{"compound": "NiAs-type ScTe", "space_group": "P63/mmc", "system": "Mo substituting for Sc, 1 in 24", "method": "TM", "remark": "doubtful: it includes the strain energy of another functional's geometry", "substitution energy E_sub [eV]": 3.34}
{"compound": "ScZn2Ge", "space_group": "P4/mmm", "system": "In dopant on a Ge site, 1 of 8 replaced", "method": "DFT-r2SCAN", "substitution energy E_sub [eV]": 0.38}
{"compound": "ZrTe", "space_group": "P-6m2", "system": "V substituting for Zr, 1 in 18", "method": "DFT-PBEsol", "substitution energy E_sub [eV]": 2.37}
{"compound": "Pd8InGa2", "space_group": "Immm", "system": "Ni dopant on a Pd site (next to 2 Ga, 2 In and 7 Pd), 1 of 24 replaced", "method": "DFT-PBEsol", "substitution energy E_sub [eV]": 0.72}